HfTiVTa2C5 (space group Pm) ((001)-plane biaxial strain: +2.4%, cell clamped out of plane) was studied in HSE06, where its computed energy gap equals 0.00 eV.
Sc4AsS4 (space group C2/m) was studied in r2SCAN, where its volume equals 20.4 Å^3/atom.
Within PET-OMat-S+D3(BJ) (machine-learned potential), C7H5NO5 (space group P-1) (under biaxial strain of +0.8% in the (100) plane) is found to have a strain energy per atom of 0.058 meV atom⁻¹ and a mean biaxial stress (tension positive) of 0.152 GPa.
PrVOSe2 (space group C2/m) (under biaxial strain of -1.5% in the (001) plane) was studied in r2SCAN, where its magnetization M equals 0.80 μB per atom.
LiCu4In (space group F-43m) was studied in PBEsol, where its N(E) within ~0.2 eV of E_F equals 0.435 states/eV per atom.
Sc3PtAu2 (space group P4/mmm) was studied in LDA, where its N(E) within ~0.2 eV of E_F equals 0.736 states/eV per atom.
Ti8CuPdZn2 (space group I4/mmm) was studied in HSE06, where its N(E) within ~0.4 eV of E_F equals 0.458 states/eV per atom.
Within EAM (force field), MoWPt4 (space group C2/m) (under biaxial strain of -1.6% in the (100) plane) is found to have a volume of 15.6 Å^3/atom.
Pd2CuGa (space group P4/mmm) ((001)-plane biaxial strain: +1.6%, cell clamped out of plane) was studied in LDA, where its computed energy gap equals 0.00 eV.
AgMoP2S6 (space group P2/c) was studied in r2SCAN+rVV10, where its crystal density equals 3.817 g/cc, its average distance from each atom to its closest neighbor equals 2.123 Å, its lattice parameter a equals 6.643 Å, its b equals 10.97 Å, its lattice parameter c equals 5.658 Å and its angle between the a and c axes of the conventional cell equals 104.9 deg.
Within GLLB-SC, Pb3CdSeTe3 (space group Cm) (+2% biaxial strain in the (001) plane) is found to have a conduction-band effective mass of 0.22 m_0.
Within HSEsol, SeS (space group P1) is found to have a computed direct gap E_g,dir of 2.975 eV.
Within PBEsol, ZrCdMg2 (space group P4/mmm) is found to have a volume of 20.8 Å^3/atom.
Within HSE06, Nb2CuCS2 (space group P3m1) is found to have a formation energy of -0.88 eV/atom.
Within HSE06, BaAg2GeSe2Te2 (space group Fmm2) is found to have a volume of 30.1 Å^3/atom.
Within optB88-vdW, TiRe2S4Se2 (space group P3m1) (at 1 GPa) is found to have a N(E) within ~0.2 eV of E_F of 0.615 states/eV per atom.
Within r2SCAN-L, Ni5In2 (space group Cccm) is found to have a N(E) within ~0.4 eV of E_F of 0.995 states/eV per atom.
Within r2SCAN, Ta2MoO8 (space group Cmm2) (+2.25% [010]/[001] shear strain) (remark: doubtful: the cells may differ in a second way, such as a distortion that only some of them made, so their differences needn't come from the stated change) is found to have a conduction-band effective mass of 2.25 m_0.
Within r2SCAN, MnCr3Te4 (space group P-42m) is found to have a computed energy gap of 0.00 eV.
Within PBEsol, LaAuO2 (space group Pnnm) (remark: doubtful) is found to have a hole effective mass m_h* harmonically averaged over directions of 0.968 m_0.
CaHgSn (space group P63/mmc) was studied in HSE06 (remark: doubtful: it relaxed to a cell whose proportions differ from the given one's by over 8%), where its computed energy gap equals 0.00 eV.
Within LDA, orthorhombic Ti3Sn (+3.38% [100]/[010] shear strain) is found to have a N(E) within ~0.2 eV of E_F of 1.057 states/eV per atom.
Within PET-OMat-S (machine-learned potential), MoRuCo4 (space group F-43m) is found to have a speed of sound (longitudinal, polycrystalline) of 5.377 km/s, a transverse elastic wave velocity in the polycrystal of 3.224 km/s and a θ_D^el of 464.1 K.
Dy2O2Se (space group P-3m1) was studied in SevenNet-l3i5 (machine-learned potential), where its volume equals 17.5 Å^3/atom.